{"formula": "a 2-atom Mn cluster on Cu(111)", "case": "lowest form found, unreacted with the surface", "xc": "RPBE", "remark": "the same calculation in r2SCAN+rVV10 missed its lab check", "E_b/n relative to isolated adatoms (positive = attractive) [eV]": 0.02, "detachment energy of one atom to an isolated adatom [eV]": 0.05, "E_bind per atom, free-atom reference (positive = stable) [eV]": 2.07}
{"formula": "Sn_2/ML-MoS2 (ML = monolayer)", "case": "most stable structure located, not reacted with the substrate", "xc": "HSE06+D3(BJ)//r2SCAN+rVV10", "remark": "the same calculation in r2SCAN+rVV10 missed its lab check", "E_b/n relative to isolated adatoms (positive = attractive) [eV]": 0.80, "detachment energy of one atom to an isolated adatom [eV]": 1.60, "E_bind per atom, free-atom reference (positive = stable) [eV]": 2.16}
{"formula": "a 6-atom Co cluster on bare TiN(100)", "case": "lowest form found, unreacted with the surface", "xc": "r2SCAN+rVV10", "remark": "this method missed its lab check", "E_b/n relative to isolated adatoms (positive = attractive) [eV]": 1.23, "detachment energy of one atom to an isolated adatom [eV]": 1.51, "E_bind per atom, free-atom reference (positive = stable) [eV]": 3.56, "fragmentation energy into adsorbed clusters of 4 and 2 atoms [eV]": 2.43, "fragmentation energy into adsorbed clusters of 3 and 3 atoms [eV]": 2.77}
{"formula": "a 4-atom Ni cluster on Si(111), with one CH3 on each top Si atom", "case": "lowest form found, unreacted with the surface", "xc": "r2SCAN+rVV10", "remark": "this method missed its lab check; an atom lies within the surface; may include a change of the surface itself; includes the cost of raising sunken adatoms to the surface; the flat form isn't level", "E_b/n relative to isolated adatoms (positive = attractive) [eV]": -0.10, "detachment energy of one atom to an isolated adatom [eV]": -0.82}
{"formula": "a 6-atom Co cluster on bare cubic TaN(100), distorted", "case": "lowest form found, unreacted with the surface", "xc": "RPBE", "remark": "the same calculation in r2SCAN+rVV10 missed its lab check; a soft, vacancy-free slab, unlike the real crystal", "E_b/n relative to isolated adatoms (positive = attractive) [eV]": 0.79, "detachment energy of one atom to an isolated adatom [eV]": 1.10, "energy per atom above the bulk-metal reference [eV]": 1.05, "E_bind per atom, free-atom reference (positive = stable) [eV]": 3.30, "fragmentation energy into adsorbed clusters of 4 and 2 atoms [eV]": 1.70, "fragmentation energy into adsorbed clusters of 3 and 3 atoms [eV]": 1.87}
{"formula": "Ni6 cluster on Ti(0001)", "case": "most stable structure located, not reacted with the substrate", "xc": "GGA-PBEsol", "remark": "the same calculation in r2SCAN+rVV10 missed its lab check; a larger cell may hold a lower, longer shape; the program warned about an electronic state; the slab's magnetism may be an artefact", "E_b/n relative to isolated adatoms (positive = attractive) [eV]": 0.18, "detachment energy of one atom to an isolated adatom [eV]": 0.24, "energy per atom above the bulk-metal reference [eV]": -0.32, "E_bind per atom, free-atom reference (positive = stable) [eV]": 5.78, "fragmentation energy into adsorbed clusters of 4 and 2 atoms [eV]": 0.37, "fragmentation energy into adsorbed clusters of 3 and 3 atoms [eV]": 0.37}
{"formula": "Ni_6 on clean GaN(10-10)", "case": "most stable structure located, not reacted with the substrate", "xc": "r2SCAN+rVV10", "remark": "this method missed its lab check; the flat form isn't level", "E_b/n relative to isolated adatoms (positive = attractive) [eV]": 0.97, "energy per atom above the bulk-metal reference [eV]": 1.10, "E_bind per atom, free-atom reference (positive = stable) [eV]": 3.75, "fragmentation energy into adsorbed clusters of 4 and 2 atoms [eV]": 1.11, "fragmentation energy into adsorbed clusters of 3 and 3 atoms [eV]": 1.34}
{"formula": "Ta_2 on clean RuO2(110)", "case": "lowest-energy motif found, surface reactions not excluded", "xc": "GGA-PBEsol", "remark": "the same calculation in r2SCAN+rVV10 missed its lab check; it reacts with the surface, and a lower structure may well be missing; the slab's magnetism may be an artefact", "E_b/n relative to isolated adatoms (positive = attractive) [eV]": -0.18, "energy per atom above the bulk-metal reference [eV]": -2.84, "E_bind per atom, free-atom reference (positive = stable) [eV]": 11.77}